Sc3CoRu2Sn3 [P-62m] by r²SCAN => on-site magnetic moment m_Co 0.96 Bohr magnetons
AlBr₇Se [Pc] by HSE06 => theoretical direct gap Eg^dir 3.17 eV, theoretical Eg^SOC 3.06 eV
Ag₃CuPd₄ [I4/mmm] by r²SCAN => interband ε2 averaged over 800–2500 nm 15
BaIn₂Rh₃ [P6/mmm] by r²SCAN => maximum ρλ over the transport axes 25.8 ×10⁻¹⁶ Ω m²
AuHf₄InN₂ [P6̄m2] by r²SCAN => average Bader charge of Hf 1.63 e, average Bader charge of Au -1.54 e, average Bader charge of In -0.92 e, average Bader charge of N -2.02 e
C₁₁H₁₇NO₃S [P1̄] by r²SCAN+rVV10 shifted to the HSE06 gap => refractive index n (λ → ∞) 1.68, ε_inf 2.83, real refractive index (589 nm) 1.71, birefringence in the long-wavelength limit 0.194, 589 nm birefringence 0.222, Abbe number 32
CeSbSc [I4/mmm] by r²SCAN+rVV10 => theoretical energy gap 0.00 eV
AgIn₂LiS₄ [I4̄2m] by HSE06 => theoretical energy gap 2.13 eV